Calculated properties

When Y(OH)S·H2O (Pmm2, No. 25) is calculated with hybrid DFT (HSE06), the calculated band gap is 4.33 eV.
When Tl4BrCl3 (Im-3m, No. 229) is calculated with QSGW, the calculated band gap is 4.06 eV.
We ran DFT (r2SCAN) on V2IrN (P63/mmc, No. 194) and found that its calculated band gap is 0.00 eV.
When BaSr(O2)2 (I-42d, No. 122) is calculated with hybrid DFT (HSE06), the calculated band gap is 4.75 eV.
We ran DD-RSH-CAM on K3BeH5 (Pnma, No. 62) and found that its calculated band gap is 7.04 eV.
We ran r²SCANh on NaZnAlN2 (P21/m, No. 11) and found that its calculated band gap is 2.23 eV.
When ScCo3Be2 (P6/mmm) is calculated with DFT-PBE, the calculated band gap is 0.00 eV.
We ran DFT-PBE on Cs2KAgTe (Cmc21, No. 36) and found that its calculated band gap is 1.28 eV.